First-principles data

Compound & System & Functional & Remark & avg. Bader charge (bonded Si neighbors, pre-kick) [e] \\
\hline
HF-modified H:Si(100)-(2×1) (3.4 added HF/nm², originally one H per dimer atom) & recoil ejection of F from the surface, fluorine at the very top of the slab, attached through 1 F–Si bond, recoiling perpendicularly outward, 0 K, 1.18 nm² cell & r²SCAN & Bader's method divides the host's own bonds unreliably & 2.15 \\